NH₂/H-terminated Si(100)-(2×1) (one of each per dimer, all NH₂ on the same side of the dimer row), band of the symmetric N-H stretch of weakly hydrogen-bonded NH2 bonded to Si (one mode per cell) at the reacting site after the step N-H* + SiMe3(NMe2) → N-SiMe3* + HNMe2, A_cell = 1.2 nm² by DFT (PBEsol) (remark: not checked against measurements; the product may have lower forms) => infrared intensity (per cell, field normal to the surface) 7.3 km/mol
SiO₂(101) (α-cristobalite, 4.9 single silanols/nm²), band of the Si-O stretch of OH bonded to Si (mixed with the motion of the slab's own bonds; the higher in wavenumber of 2 such; one mode per cell) at the reacting site after the step O-H* + SiMe2(NMe2)2 → O-SiMe2(NMe2)* + HNMe2, A_cell = 1.6 nm² by rev-vdW-DF2 (remark: not checked against measurements; the product may have lower forms) => infrared intensity (per cell, field normal to the surface) 86 km/mol